First-principles data

## baddeleyite-type HfO2, substitutional Au impurity at the Hf site, charge -3, atom: Hf with 7 O at 1.96 to 2.37 Å and 1 Au at 2.81 Å, 2.8 Å from the defect
PBEsol ΔSCF on r2SCAN geometries results
remark: such values missed their lab check, which had only other elements; the frozen core may make Hf's shifts 10 to 20% too large
core-level Hf 4f binding-energy shift (relative to the perfect crystal): -0.74 eV